the gas-phase dissociation Ir(MeCp)(CO)2 → Ir(MeCp)(CO) + CO by r2SCAN-D4//ωB97X-D3(BJ) (remark: not checked against measurements; a ground state's spin is unsure) -> bond dissociation energy D_0 3.09 eV